Simulation summary

formula & system & functional & TS Bader partial charge on the reacting W atom [e] & TS Bader partial charge on the reacting O atom [e] & TS Bader partial charge on the reacting F atom [e] & TS Bader partial charge on the reacting H atom [e] \\
\hline
W(110), with half a layer of O in threefold hollows (2×1) & etch step HF(g) → F (on 1 W) + H (on 1 O) (HF splitting its H-F bond, starting over W and O), lateral cell area of 1.13 nm² & r2SCAN+rVV10 & 0.40 & -1.22 & -0.73 & 0.69 \\